DFT results

Q: What does transition-state theory on RPBE//r²SCAN+rVV10 give for the reaction OH* + tBuOH → OtBu* + H2O (surface group's replacement) on (101) face of α-cristobalite (SiO2) bearing 4.9 single silanols (≡Si–OH) per square nanometre (1.63 nm² cell) (remark: not checked against measurements)?
A: The base-10 log of the elementary-step rate constant, in s⁻¹, from the adsorbed initial state at 100 °C is -12.8, the base-10 log of the elementary-step rate constant, in s⁻¹, from the adsorbed initial state at 200 °C is -7.4, the base-10 log of the elementary-step rate constant, in s⁻¹, from the adsorbed initial state at 300 °C is -3.9 and the base-10 log of the elementary-step rate constant, in s⁻¹, from the adsorbed initial state at 400 °C is -1.4.

Q: What does transition-state theory on HSE06-D3(BJ)//r²SCAN+rVV10 give for the etch step (*N)SiF3 + HCl(g) → *NH + SiClF3(g) (HCl breaking the last Si-N back bond; once the site has reacted with 2 HF) on amorphous Si3N4 surface terminated with 4.3 NH2 and 4.3 NH per nm² (at the Si that starts bonded to F at 1.57, F at 1.58, F at 1.59 and N at 1.68 Å, whose 1.68 Å bond breaks, 1.16 nm² cell) (remark: r2SCAN+rVV10 missed its lab check on barriers; a higher saddle may lie on the way; a proton is already shared or passed in the adsorbed state; its edge-sharing tetrahedra may be unusually reactive; one patch of a glass that a learned potential made; one site of one small amorphous model; the reference surface relaxed to a lower form; the surface is metastable, as it has a lower form)?
A: The log base 10 of the per-second reaction rate constant of the adsorbed species at 25 °C is -40.6, the log base 10 of the per-second reaction rate constant of the adsorbed species at 250 °C is -17.7 and the log base 10 of the per-second reaction rate constant of the adsorbed species at 600 °C is -5.4.